Simulation summary

| Formula | System | Method | d(Al–C) for the bond formed by the reaction [Å] | Al–C Mayer BO (bond made in the reaction) |
|---|---|---|---|---|
| transition state of the gas-phase ligand exchange Ir(EtCp)(CO)2 + AlH3 → IrH(CO)2 + AlH2(EtCp) | singlet path, step 1 of 2 | ωB97X-D3(BJ) | 2.34 | 0.43 |
| reactant complex of the gas-phase ligand exchange Sc(MeCp)3 + AlCl3 → Sc(MeCp)2Cl + Al(MeCp)Cl2 | singlet | ωB97X-D3(BJ) | 2.13 | 0.67 |